| Formula | System | Theory | Remark | Formation energy (charge +1) [eV] | Formation energy (charge 0) [eV] | Formation energy (charge -1) [eV] |
|---|---|---|---|---|---|---|
| N on O's site in amorphous InGaZnO4 | at an O site originally bonded to Zn at 1.91 Å, In at 2.16 Å, In at 2.16 Å, In at 2.29 Å, Fermi level at the conduction band minimum, against ½N2 and ½O2 | HSE06 (relaxed in HSE06) | a learned potential made the glass; not checked against measurements, and a related check on crystals missed; one site in one model | 6.29 | 4.94 | 3.91 |